| Compound | Space group | Functional | Result |
|---|---|---|---|
| In₃Te₂Se₂ | C2/m | r2SCAN+rVV10 | volume 27.8 Å³ per atom |
| NdCdCr₂O₈ | I4̄m2 | r2SCAN+U | formation energy -2.16 eV per atom |
| HfAuZn | P6̄2m | r²SCAN | states at Fermi level with spin-orbit coupling 0.23 per eV per atom |
| Y₈CoIr₂ | C2/m | r²SCAN | unscreened plasma energy of free electrons 2.10 eV; least unscreened plasma energy over polarisations 1.61 eV; lowest plasmon 12.06 eV; plasmonic quality −ε1/ε2 at 633 nm 0.02; sunlight absorbed by an opaque piece 45 %; daylight through a 10 nm film 28 % |
| EuNi₂Cu₃ | P6/mmm | r²SCAN | wavelength (dip in reflectance) 520 nm; reflectance (dip in reflectance) 52 % |
| LaMg₄Ga₃ | P4/mmm | r²SCAN | shear modulus 39.1 GPa; Young's modulus 94.5 GPa; Poisson ratio 0.21; density 4.10 g/cm³; hydrostatic bulk modulus 54.3 GPa; universal anisotropy index 0.05 |
| Sc3I7Br | P3m1 | r2SCAN+rVV10 | magnetisation 0.030 T; spin polarisation at Fermi level 100 % |
| double perovskite Cs₂AgAsCl₆ | - | r2SCAN+rVV10 | electron density of states mass 0.89 m_e; effective density of conduction states at 300 K 2.1e+19 per cm³; distance to the next conduction band 2.05 eV; hole mass 0.42 m_e; hole density of states mass 1.1 m_e; effective density of valence states at 300 K 3e+19 per cm³ |
| VOF₃ (vanadium(V) oxyfluoride) | P2₁/c | r2SCAN+rVV10 shifted to the HSE06 gap | onset of direct absorption at 1 per μm 4.55 eV; calculated onset above band gap 0.08 eV; onset of direct absorption at 10 per μm 4.87 eV; direct absorption at 589 nm 0.00 per μm; efficiency of an ideal solar cell 0.5 μm thick by direct absorption 0.0 % |
| La3YAg4 | P4/mmm | r²SCAN | reflectance (450 nm) 46 %; reflectance (550 nm) 45 %; reflectance (633 nm) 52 %; reflectance (650 nm) 54 % |
| L21 PrAg₂In | - | r²SCAN | nearest neighbours (Ag–In) 3.09 Å; nearest neighbours (Pr–Ag) 3.09 Å |
| Tm₂Os₃Ga₁₀ | P4/mbm | r²SCAN | colour CIELAB (L*) 74; colour CIELAB (a*) 0.00; colour CIELAB (b*) -1; colour CIELAB (C*) 1 |